* NaAuIn2 (Cmcm), r2SCAN structure, axes a < c < b: HSE06 + Boltzmann transport with a constant mean free path (remark: the same calculation in r2SCAN missed its lab check; the mean Hall coefficient's sign depends on the scattering that is assumed) ordinary low-field Hall coefficient R_H for B ∥ a at 295 K (negative for electrons) -0.025 ×10⁻¹⁰ m³/C, ordinary Hall coefficient R_0 at 295 K in a weak field parallel to b (negative for electron-like carriers) 1.17 ×10⁻¹⁰ m³/C, ordinary Hall resistivity per unit field ρ_H/B at 295 K for weak B along c (negative for electron-like conduction) 1.78 ×10⁻¹⁰ m³/C, ordinary ⟨R_H⟩ (295 K, B → 0, orientation average) 0.978 ×10⁻¹⁰ m³/C
* In₂Ir (Fddd), r2SCAN structure, axes a < b < c: HSE06 + Boltzmann transport with a constant mean free path (remark: the same calculation in r2SCAN missed its lab check) ordinary low-field Hall coefficient R_H for B ∥ a at 295 K (negative for electrons) -1.49 ×10⁻¹⁰ m³/C, ordinary Hall coefficient R_0 at 295 K in a weak field parallel to b (negative for electron-like carriers) 4.22 ×10⁻¹⁰ m³/C, ordinary Hall resistivity per unit field ρ_H/B at 295 K for weak B along c (negative for electron-like conduction) 0.530 ×10⁻¹⁰ m³/C, ordinary ⟨R_H⟩ (295 K, B → 0, orientation average) 1.09 ×10⁻¹⁰ m³/C
* cubic CuIr₂S₄, r2SCAN structure: PBEsol + Boltzmann transport with a constant mean free path (remark: the same calculation in r2SCAN missed its lab check; the mean Hall coefficient's sign depends on the scattering that is assumed) initial slope dρ_H/dB of the ordinary Hall resistivity at 295 K (negative if electron-like) 2.95 ×10⁻¹⁰ m³/C
* Al₂Pt₃Sr (P6/mmm), r2SCAN structure: HSE06 + Boltzmann transport with a constant relaxation time (remark: the same calculation in r2SCAN missed its lab check on Hall coefficients for a constant mean free path; so anisotropic that a polycrystal's value can lie far from the mean) ordinary low-field Hall coefficient R_H for B ∥ a at 295 K (negative for electrons) 1.01 ×10⁻¹⁰ m³/C, ordinary Hall resistivity per unit field ρ_H/B at 295 K for weak B along c (negative for electron-like conduction) -3.72 ×10⁻¹⁰ m³/C, ordinary ⟨R_H⟩ (295 K, B → 0, orientation average) -0.567 ×10⁻¹⁰ m³/C
* Ba₅Ga₅Sn (P-6m2), r2SCAN structure: PBEsol + Boltzmann transport with a constant relaxation time (remark: the same calculation in r2SCAN missed its lab check on Hall coefficients for a constant mean free path; may not be converged) ordinary low-field Hall coefficient R_H for B ∥ a at 295 K (negative for electrons) 12.8 ×10⁻¹⁰ m³/C, ordinary Hall resistivity per unit field ρ_H/B at 295 K for weak B along c (negative for electron-like conduction) -11.8 ×10⁻¹⁰ m³/C, ordinary ⟨R_H⟩ (295 K, B → 0, orientation average) 4.58 ×10⁻¹⁰ m³/C
* B₂GeIr₅Mg₂ (P4/mbm), r2SCAN structure: r2SCAN + Boltzmann transport with a constant relaxation time (remark: this method missed its lab check on Hall coefficients for a constant mean free path; a component's sign depends on the scattering that is assumed; so anisotropic that a polycrystal's value can lie far from the mean) ordinary low-field Hall coefficient R_H for B ∥ a at 295 K (negative for electrons) 3.05 ×10⁻¹⁰ m³/C, ordinary Hall resistivity per unit field ρ_H/B at 295 K for weak B along c (negative for electron-like conduction) 5.71 ×10⁻¹⁰ m³/C, ordinary ⟨R_H⟩ (295 K, B → 0, orientation average) 3.93 ×10⁻¹⁰ m³/C
* B19 IrMo (Pmma), r2SCAN structure, axes b < a < c: HSE06 + Boltzmann transport with a constant relaxation time (remark: the same calculation in r2SCAN missed its lab check on Hall coefficients for a constant mean free path) ordinary low-field Hall coefficient R_H for B ∥ a at 295 K (negative for electrons) 2.07 ×10⁻¹⁰ m³/C, ordinary Hall coefficient R_0 at 295 K in a weak field parallel to b (negative for electron-like carriers) 2.44 ×10⁻¹⁰ m³/C, ordinary Hall resistivity per unit field ρ_H/B at 295 K for weak B along c (negative for electron-like conduction) 1.19 ×10⁻¹⁰ m³/C, ordinary ⟨R_H⟩ (295 K, B → 0, orientation average) 1.90 ×10⁻¹⁰ m³/C
* Na3B20 (Cmmm), r2SCAN structure, axes c < a < b: HSE06 + Boltzmann transport with a constant relaxation time (remark: the same calculation in r2SCAN missed its lab check on Hall coefficients for a constant mean free path; a component's sign depends on the scattering that is assumed; so anisotropic that a polycrystal's value can lie far from the mean) ordinary low-field Hall coefficient R_H for B ∥ a at 295 K (negative for electrons) 23.5 ×10⁻¹⁰ m³/C, ordinary Hall coefficient R_0 at 295 K in a weak field parallel to b (negative for electron-like carriers) 5.10 ×10⁻¹⁰ m³/C, ordinary Hall resistivity per unit field ρ_H/B at 295 K for weak B along c (negative for electron-like conduction) 12.0 ×10⁻¹⁰ m³/C, ordinary ⟨R_H⟩ (295 K, B → 0, orientation average) 13.6 ×10⁻¹⁰ m³/C
* Ta5Ge3 (I4/mcm), r2SCAN structure: PBEsol + Boltzmann transport with a constant relaxation time (remark: the same calculation in r2SCAN missed its lab check on Hall coefficients for a constant mean free path; the mean Hall coefficient's sign depends on the scattering that is assumed) ordinary low-field Hall coefficient R_H for B ∥ a at 295 K (negative for electrons) -9.11 ×10⁻¹⁰ m³/C, ordinary Hall resistivity per unit field ρ_H/B at 295 K for weak B along c (negative for electron-like conduction) 5.64 ×10⁻¹⁰ m³/C, ordinary ⟨R_H⟩ (295 K, B → 0, orientation average) -4.20 ×10⁻¹⁰ m³/C
* A15 AlMo₃ (Pm-3n), r2SCAN structure: LAK + Boltzmann transport with a constant mean free path (remark: the same calculation in r2SCAN missed its lab check; the mean Hall coefficient's sign depends on the scattering that is assumed) initial slope dρ_H/dB of the ordinary Hall resistivity at 295 K (negative if electron-like) -2.06 ×10⁻¹⁰ m³/C
* rock-salt ZrN (Fm-3m): RPBE + Boltzmann transport with electron-phonon scattering (remark: the same calculation in r2SCAN missed its lab check on Hall coefficients for a constant mean free path; the phonons aren't converged) initial slope dρ_H/dB of the ordinary Hall resistivity at 295 K (negative if electron-like) -1.40 ×10⁻¹⁰ m³/C, phonon-limited Hall mobility μ_H at 295 K 10 cm2/V·s
* AlPPt₅ (P4/mmm), r2SCAN structure: HSE06 + Boltzmann transport with a constant relaxation time (remark: the same calculation in r2SCAN missed its lab check on Hall coefficients for a constant mean free path; a component's sign depends on the scattering that is assumed) ordinary low-field Hall coefficient R_H for B ∥ a at 295 K (negative for electrons) 11.0 ×10⁻¹⁰ m³/C, ordinary Hall resistivity per unit field ρ_H/B at 295 K for weak B along c (negative for electron-like conduction) 1.93 ×10⁻¹⁰ m³/C, ordinary ⟨R_H⟩ (295 K, B → 0, orientation average) 8.00 ×10⁻¹⁰ m³/C
* ThCr2Si2-type As₂BaRh₂ (I4/mmm), r2SCAN structure: PBEsol + Boltzmann transport with a constant mean free path (remark: the same calculation in r2SCAN missed its lab check; the mean Hall coefficient's sign depends on the scattering that is assumed) ordinary low-field Hall coefficient R_H for B ∥ a at 295 K (negative for electrons) -0.654 ×10⁻¹⁰ m³/C, ordinary Hall resistivity per unit field ρ_H/B at 295 K for weak B along c (negative for electron-like conduction) -0.776 ×10⁻¹⁰ m³/C, ordinary ⟨R_H⟩ (295 K, B → 0, orientation average) -0.695 ×10⁻¹⁰ m³/C
* Hf4NiP (P4/mcc), r2SCAN structure: r2SCAN + spin-orbit coupling + Boltzmann transport with a constant mean free path (remark: the same calculation in r2SCAN missed its lab check; a component's sign depends on the scattering that is assumed) ordinary low-field Hall coefficient R_H for B ∥ a at 295 K (negative for electrons) -0.341 ×10⁻¹⁰ m³/C, ordinary Hall resistivity per unit field ρ_H/B at 295 K for weak B along c (negative for electron-like conduction) -6.86 ×10⁻¹⁰ m³/C, ordinary ⟨R_H⟩ (295 K, B → 0, orientation average) -2.51 ×10⁻¹⁰ m³/C
* Mo (Im-3m), r2SCAN structure: PBEsol + Boltzmann transport with a constant mean free path (remark: the same calculation in r2SCAN missed its lab check; the mean Hall coefficient's sign depends on the scattering that is assumed) initial slope dρ_H/dB of the ordinary Hall resistivity at 295 K (negative if electron-like) -0.036 ×10⁻¹⁰ m³/C
* PSc₃ (Pnma), r2SCAN structure, axes c < a < b: HSE06 + Boltzmann transport with a constant mean free path (remark: the same calculation in r2SCAN missed its lab check; the mean Hall coefficient's sign depends on the scattering that is assumed) ordinary low-field Hall coefficient R_H for B ∥ a at 295 K (negative for electrons) 5.87 ×10⁻¹⁰ m³/C, ordinary Hall coefficient R_0 at 295 K in a weak field parallel to b (negative for electron-like carriers) -20.1 ×10⁻¹⁰ m³/C, ordinary Hall resistivity per unit field ρ_H/B at 295 K for weak B along c (negative for electron-like conduction) 20.8 ×10⁻¹⁰ m³/C, ordinary ⟨R_H⟩ (295 K, B → 0, orientation average) 2.20 ×10⁻¹⁰ m³/C
* Y2Mo3Si4 (P21/c), r2SCAN structure, axes c < a < b: LAK + Boltzmann transport with a constant mean free path (remark: the same calculation in r2SCAN missed its lab check) ordinary ⟨R_H⟩ (295 K, B → 0, orientation average) -16.6 ×10⁻¹⁰ m³/C
* Ni3Sn-type LaAl3 (P63/mmc), r2SCAN structure: HSE06 + Boltzmann transport with a constant mean free path (remark: the same calculation in r2SCAN missed its lab check; the mean Hall coefficient's sign depends on the scattering that is assumed; so anisotropic that a polycrystal's value can lie far from the mean) ordinary low-field Hall coefficient R_H for B ∥ a at 295 K (negative for electrons) 2.06 ×10⁻¹⁰ m³/C, ordinary Hall resistivity per unit field ρ_H/B at 295 K for weak B along c (negative for electron-like conduction) -8.41 ×10⁻¹⁰ m³/C, ordinary ⟨R_H⟩ (295 K, B → 0, orientation average) -1.43 ×10⁻¹⁰ m³/C
* YPtAs (P63/mmc), r2SCAN structure: r2SCAN + Boltzmann transport with a constant relaxation time (remark: this method missed its lab check on Hall coefficients for a constant mean free path; so anisotropic that a polycrystal's value can lie far from the mean) ordinary low-field Hall coefficient R_H for B ∥ a at 295 K (negative for electrons) -3.18 ×10⁻¹⁰ m³/C, ordinary Hall resistivity per unit field ρ_H/B at 295 K for weak B along c (negative for electron-like conduction) 28.7 ×10⁻¹⁰ m³/C, ordinary ⟨R_H⟩ (295 K, B → 0, orientation average) 7.44 ×10⁻¹⁰ m³/C
* cubic strontium disilicide, r2SCAN structure: r2SCAN + Boltzmann transport with a constant mean free path (remark: this method missed its lab check; its Fermi surface is small, so slight doping could change this greatly; it has a gap, or nearly one, in some functional, so may be no metal) initial slope dρ_H/dB of the ordinary Hall resistivity at 295 K (negative if electron-like) 237 ×10⁻¹⁰ m³/C
* GePdTi (Pnma), r2SCAN structure, axes b < a < c: PBEsol + Boltzmann transport with a constant relaxation time (remark: the same calculation in r2SCAN missed its lab check on Hall coefficients for a constant mean free path) ordinary low-field Hall coefficient R_H for B ∥ a at 295 K (negative for electrons) -32.9 ×10⁻¹⁰ m³/C, ordinary Hall coefficient R_0 at 295 K in a weak field parallel to b (negative for electron-like carriers) 53.6 ×10⁻¹⁰ m³/C, ordinary Hall resistivity per unit field ρ_H/B at 295 K for weak B along c (negative for electron-like conduction) -0.002 ×10⁻¹⁰ m³/C, ordinary ⟨R_H⟩ (295 K, B → 0, orientation average) 6.90 ×10⁻¹⁰ m³/C
* CsCl-type IrLu, r2SCAN structure: HSE06 + Boltzmann transport with a constant relaxation time (remark: the same calculation in r2SCAN missed its lab check on Hall coefficients for a constant mean free path; the mean Hall coefficient's sign depends on the scattering that is assumed) initial slope dρ_H/dB of the ordinary Hall resistivity at 295 K (negative if electron-like) 8.58 ×10⁻¹⁰ m³/C
* B2 ruthenium aluminide (Pm-3m), r2SCAN structure: PBEsol + Boltzmann transport with a constant relaxation time (remark: the same calculation in r2SCAN missed its lab check on Hall coefficients for a constant mean free path) initial slope dρ_H/dB of the ordinary Hall resistivity at 295 K (negative if electron-like) 1.19 ×10⁻¹⁰ m³/C
* h-AsRuZr, r2SCAN structure: r2SCAN + spin-orbit coupling + Boltzmann transport with a constant mean free path (remark: the same calculation in r2SCAN missed its lab check; so anisotropic that a polycrystal's value can lie far from the mean) ordinary low-field Hall coefficient R_H for B ∥ a at 295 K (negative for electrons) -1.14 ×10⁻¹⁰ m³/C, ordinary Hall resistivity per unit field ρ_H/B at 295 K for weak B along c (negative for electron-like conduction) 22.1 ×10⁻¹⁰ m³/C, ordinary ⟨R_H⟩ (295 K, B → 0, orientation average) 6.61 ×10⁻¹⁰ m³/C
* Y3In5 (Cmcm), r2SCAN structure, axes b < a < c: LAK + Boltzmann transport with a constant mean free path (remark: the same calculation in r2SCAN missed its lab check; the mean Hall coefficient's sign depends on the scattering that is assumed) ordinary low-field Hall coefficient R_H for B ∥ a at 295 K (negative for electrons) 0.699 ×10⁻¹⁰ m³/C, ordinary Hall coefficient R_0 at 295 K in a weak field parallel to b (negative for electron-like carriers) -1.34 ×10⁻¹⁰ m³/C, ordinary Hall resistivity per unit field ρ_H/B at 295 K for weak B along c (negative for electron-like conduction) 0.106 ×10⁻¹⁰ m³/C, ordinary ⟨R_H⟩ (295 K, B → 0, orientation average) -0.178 ×10⁻¹⁰ m³/C
* WCoB (Pnma), r2SCAN structure, axes b < a < c: HSE06 + Boltzmann transport with a constant relaxation time (remark: the same calculation in r2SCAN missed its lab check on Hall coefficients for a constant mean free path) ordinary low-field Hall coefficient R_H for B ∥ a at 295 K (negative for electrons) 4.78 ×10⁻¹⁰ m³/C, ordinary Hall coefficient R_0 at 295 K in a weak field parallel to b (negative for electron-like carriers) 8.71 ×10⁻¹⁰ m³/C, ordinary Hall resistivity per unit field ρ_H/B at 295 K for weak B along c (negative for electron-like conduction) -11.6 ×10⁻¹⁰ m³/C, ordinary ⟨R_H⟩ (295 K, B → 0, orientation average) 0.625 ×10⁻¹⁰ m³/C
* La₃Sb₅Zr (P6₃/mcm), r2SCAN structure: r2SCAN + Boltzmann transport with a constant mean free path (remark: this method missed its lab check; without dispersion, so weakly bound layers or chains may lie too far apart; may not be converged; the bands' parts of the mean Hall coefficient nearly cancel, so unequal scattering could change even its sign; so anisotropic that a polycrystal's value can lie far from the mean) ordinary low-field Hall coefficient R_H for B ∥ a at 295 K (negative for electrons) 7.82 ×10⁻¹⁰ m³/C, ordinary Hall resistivity per unit field ρ_H/B at 295 K for weak B along c (negative for electron-like conduction) -15.4 ×10⁻¹⁰ m³/C, ordinary ⟨R_H⟩ (295 K, B → 0, orientation average) 0.090 ×10⁻¹⁰ m³/C
* MgNiGe (Pnma), r2SCAN structure, axes b < a < c: r2SCAN + spin-orbit coupling + Boltzmann transport with a constant relaxation time (remark: the same calculation in r2SCAN missed its lab check on Hall coefficients for a constant mean free path; the mean Hall coefficient's sign depends on the scattering that is assumed; so anisotropic that a polycrystal's value can lie far from the mean) ordinary low-field Hall coefficient R_H for B ∥ a at 295 K (negative for electrons) 2.35 ×10⁻¹⁰ m³/C, ordinary Hall coefficient R_0 at 295 K in a weak field parallel to b (negative for electron-like carriers) 0.925 ×10⁻¹⁰ m³/C, ordinary Hall resistivity per unit field ρ_H/B at 295 K for weak B along c (negative for electron-like conduction) 1.75 ×10⁻¹⁰ m³/C, ordinary ⟨R_H⟩ (295 K, B → 0, orientation average) 1.67 ×10⁻¹⁰ m³/C
* Hg (P6/mmm), r2SCAN structure: r2SCAN + Boltzmann transport with a constant mean free path (remark: this method missed its lab check; the lattice has imaginary phonons at 295 K in one or more functionals) ordinary low-field Hall coefficient R_H for B ∥ a at 295 K (negative for electrons) -12.1 ×10⁻¹⁰ m³/C, ordinary Hall resistivity per unit field ρ_H/B at 295 K for weak B along c (negative for electron-like conduction) -10.8 ×10⁻¹⁰ m³/C, ordinary ⟨R_H⟩ (295 K, B → 0, orientation average) -11.7 ×10⁻¹⁰ m³/C
* Bi₃Sr₂ (Pnna), r2SCAN structure, axes c < b < a: LAK + Boltzmann transport with a constant relaxation time (remark: the same calculation in r2SCAN missed its lab check on Hall coefficients for a constant mean free path; without dispersion, so weakly bound layers or chains may lie too far apart; so anisotropic that a polycrystal's value can lie far from the mean) ordinary low-field Hall coefficient R_H for B ∥ a at 295 K (negative for electrons) 3.27 ×10⁻¹⁰ m³/C, ordinary Hall coefficient R_0 at 295 K in a weak field parallel to b (negative for electron-like carriers) -14.2 ×10⁻¹⁰ m³/C, ordinary Hall resistivity per unit field ρ_H/B at 295 K for weak B along c (negative for electron-like conduction) -12.2 ×10⁻¹⁰ m³/C, ordinary ⟨R_H⟩ (295 K, B → 0, orientation average) -7.71 ×10⁻¹⁰ m³/C
* Ti2SnC MAX phase (P63/mmc), r2SCAN structure: LAK + Boltzmann transport with a constant mean free path (remark: the same calculation in r2SCAN missed its lab check; so anisotropic that a polycrystal's value can lie far from the mean) ordinary low-field Hall coefficient R_H for B ∥ a at 295 K (negative for electrons) -1.50 ×10⁻¹⁰ m³/C, ordinary Hall resistivity per unit field ρ_H/B at 295 K for weak B along c (negative for electron-like conduction) -1.07 ×10⁻¹⁰ m³/C, ordinary ⟨R_H⟩ (295 K, B → 0, orientation average) -1.36 ×10⁻¹⁰ m³/C
* HfPV (Pnma), r2SCAN structure, axes b < a < c: PBEsol + Boltzmann transport with a constant relaxation time (remark: the same calculation in r2SCAN missed its lab check on Hall coefficients for a constant mean free path; a component's sign depends on the scattering that is assumed) ordinary low-field Hall coefficient R_H for B ∥ a at 295 K (negative for electrons) -0.418 ×10⁻¹⁰ m³/C, ordinary Hall coefficient R_0 at 295 K in a weak field parallel to b (negative for electron-like carriers) -1.70 ×10⁻¹⁰ m³/C, ordinary Hall resistivity per unit field ρ_H/B at 295 K for weak B along c (negative for electron-like conduction) -5.78 ×10⁻¹⁰ m³/C, ordinary ⟨R_H⟩ (295 K, B → 0, orientation average) -2.63 ×10⁻¹⁰ m³/C